- YSbO2I2 (Cm): hybrid DFT (HSE06) calculated minimum vertical gap between the valence and conduction bands 3.43 eV